First-principles data

Within WC, thallium indium disulfide-III (remark: without LO-TO splitting) is found to have a highest optical phonon frequency at Γ of 283 cm^-1.
Within PBEsol, NiCu7 (space group Fm-3m) (+2% biaxial strain in the (001) plane, other dimensions held) is found to have a near-Fermi-level density of states (DOS, window half-width ≈ 0.2 eV) of 0.327 states/eV per atom and an average in-plane normal stress (+ tensile, − compressive) of 6.537 GPa.
Within PET-OMat-S (machine-learned potential), tetragonal PbSnSTe (space group P4/mmm, tetragonal) (remark: without LO-TO splitting) is found to have a highest optical phonon frequency at Γ of 94 cm^-1.
Within PW91, a two-dimensional (2D) nanosheet of GeBiSbTe₄ is found to have an electron affinity χ of 4.24 eV.
Within r2SCAN, cubic lutetium dihydride (+1.5% equibiaxial strain in (110), other strain components zero) is found to have a near-Fermi-level density of states (DOS, window half-width ≈ 0.2 eV) of 0.185 states/eV per atom, an average Fermi velocity of 7.605 10⁵ m/s, a strain energy E_s of 3.452 meV per atom and an average in-plane normal stress (+ tensile, − compressive) of 3.433 GPa.
Within r2SCAN, monoclinic ZrNbMo₂ (space group P2/m, monoclinic) is found to have a near-Fermi-level density of states (DOS, window half-width ≈ 0.2 eV) of 1.054 states/eV per atom.
ZrSiC2 (space group P63mc) (+1.5% biaxial strain in the (0001) plane) was studied in GLLB-SC, where its harmonic average of the effective mass of holes over crystal directions equals 0.945 m_0.
Within PBEsol, hexagonal AuAgCu₂In₂ (space group P6̄m2, hexagonal) is found to have a near-Fermi-level density of states (DOS, window half-width ≈ 0.2 eV) of 0.233 states/eV per atom.
orthorhombic CoNiB (space group Fmmm, orthorhombic) (under an applied pressure of 16 GPa) was studied in PBEsol, where its near-Fermi-level density of states (DOS, window half-width ≈ 0.2 eV) equals 0.744 states/eV per atom, its spin polarisation near the Fermi level equals -4.66 % and its largest single-site spin moment (m_max) equals 0.433 μ_B.
1T-hafnium disulfide ((0001) biaxial strain, ε = +1.6%) was studied in PBE+D3(BJ), where its strain energy E_s equals 5.460 meV per atom and its average in-plane normal stress (+ tensile, − compressive) equals 2.575 GPa.
Within MACE-MPA-0 (machine-learned potential), Pt5PdGe2Si (space group Amm2) (+0.8% biaxial strain in the (001) plane) is found to have a strain energy E_s of 0.788 meV per atom and an average in-plane normal stress (+ tensile, − compressive) of 1.018 GPa.
rhombohedral Co₃PdSi₄ (space group R3, rhombohedral) ((101̄0) biaxial strain, ε = -2%) was studied in GFN1-xTB (tight binding), where its strain energy E_s equals 7.081 meV per atom and its average in-plane normal stress (+ tensile, − compressive) equals -4.725 GPa.
tetragonal CdZnS₂ (space group P4̄m2, tetragonal) ((001) biaxial strain, ε = -1.5%) was studied in PBE, where its lattice strain perpendicular to the (001) planes equals 1.882 %.
SiO2 (space group P6222) (-1% biaxial strain in the (11-20) plane) was studied in PBE+D3(BJ) (remark: doubtful), where its harmonic average of the effective mass of holes over crystal directions equals 2.814 m_0.
Within rev-vdW-DF2, hexagonal WSbCl (space group P6̄m2, hexagonal) is found to have a V/N of 21.0 Å³ per atom.
VReS3Te (space group P3m1) was studied in PBE+D3(BJ), where its D_calc equals 6.796 g cm⁻³, its mean nearest-neighbor separation equals 2.419 Å, its lattice parameter along the a axis equals 3.290 Å, its unit-cell edge length c equals 12.02 Å and its average V-site bond length (6 nearest neighbors) equals 2.503 Å.